Computed values

## (101) tetragonal HfTa4Nb5 surface [P4/mmm], 9.7 Å film
r2SCAN results
mean distance to the nearest neighbour: 2.753 Å
distance between the film's outermost nuclei: 8.666 Å
shortest distance between two atoms: 2.644 Å

## (001) monoclinic Mg2La8In surface [C2/m], 22.8 Å film
r2SCAN+SOC results
work function: 2.98 eV

## monoclinic Ta6MoC7 [C2/m], vanadium on the tantalum site (site 1 of 3), 1 in 18
TM results
density of states within about 0.4 eV of the Fermi level: 0.341 states/eV per atom

## rhombohedral In2S3 [R-3c], Ni_In defect, 1 in 12
r2SCAN results
substitution energy: 1.97 eV

## monoclinic MgCdSSe [Cm], neutral V_Se defect (next to 3 Cd and 1 Mg), 36-atom cell, from the pure elements
r2SCAN results
defect formation energy: 3.10 eV

## trigonal LuH3, Ba_Lu defect, 1 in 6
r2SCAN+SOC results
substitution energy: 3.93 eV

## orthorhombic CaMgB8 [Pmn21]
vdW-DF2 results
remark: doubtful: the gap is so narrow that the bands may be crossed or inverted
calculated band gap: 0.14 eV

## rhombohedral BaZnCr2O8 [R-3], neutral V_Ba defect, 48-atom cell
r2SCAN+rVV10 results
net spin moment of the cell: 2 μB
largest spin moment on one atom: 0.131 μB

## orthorhombic ZrTi7N8 [Cmmm], neutral V_N defect (site 2 of 3), 32-atom cell, from the pure elements
r2SCAN+rVV10 results
defect formation energy: 3.29 eV

## CrRh7 [Fm-3m], neutral Cr vacancy, 32-atom cell
HSE06 results
remark: doubtful
net spin moment of the cell: 6.029 μB

## LaGaSbBi [C2221]
SCAN+rVV10 results
remark: doubtful: it includes the strain energy of another functional's geometry
energy of formation: -0.72 eV per atom

## YZrBi [P4/nmm], (100) surface, 4.3 Å film
r2SCAN results
work function: 3.41 eV

## monoclinic Mo2SeS3 [Pm], two-dimensional crystal, 3 layers
LDA results
remark: doubtful
electron affinity: 5.11 eV

## cubic LiZrPtGa [F-43m], neutral V_Zr defect, 32-atom cell, from the pure elements
OFR2 results
remark: doubtful: the cell isn't fully relaxed
defect formation energy: 1.84 eV

## (100) tetragonal Cd4SnSe5 surface [I4/mmm], 6.0 Å film
EV93 results
remark: doubtful
density of states within about 0.2 eV of the Fermi level: 0.283 states/eV per atom

## Cd7HgS8 [P3m1], neutral Cd vacancy (site 4 of 7), 48-atom cell
PBEsol+D3(BJ) results
remark: doubtful: the moment doesn't fit the electron count, so bands are partly filled on this k-mesh
net spin moment of the cell: 0.804 μB
largest spin moment on one atom: 0.194 μB